compound  symmetry  functional  share of the lattice thermal conductivity that is tunnelling between modes in r2SCAN with dispersion forces at 300 K [%]  ratio of the best direction's lattice thermal conductivity to the worst's at 300 K by the Boltzmann equation in r2SCAN  lattice thermal conductivity in its worst direction at 300 K by the Boltzmann equation in r2SCAN [W/(m K)]  mean width of the phonons, as a share of their frequency, in r2SCAN with dispersion forces at 300 K [%]  mean lattice thermal conductivity at 300 K by the Boltzmann equation in r2SCAN [W/(m K)]
MgHgCd2S4  I-42m  Boltzmann equation in r²SCAN+rVV10  5.00  1.28  1.64  1.9  1.95
rhombohedral Re12Tl3Rb6Cs3Te29Se  R3, No. 146  Boltzmann equation in r²SCAN+rVV10  64  1.04  0.17  5.3  0.18
monoclinic Sn3In10Tl2Te19  C2, No. 5  Boltzmann equation in r²SCAN+rVV10  44  1.60  0.20  4.6  0.25
monoclinic InK5Se4  P2_1/c, No. 14  Boltzmann equation in r²SCAN+rVV10  53  1.13  0.40  6.5  0.43
orthorhombic SrSe3  Pca2_1, No. 29  Boltzmann equation in r²SCAN+rVV10  42  1.04  0.57  4.0  0.58
monoclinic CdTlRbSe3  C2, No. 5  Boltzmann equation in r²SCAN+rVV10  51  1.70  0.24  4.8  0.35
rhombohedral Sn19Zn4Sr3Ba  R3c, No. 161  Boltzmann equation in r²SCAN+rVV10  28  1.24  0.50  2.5  0.54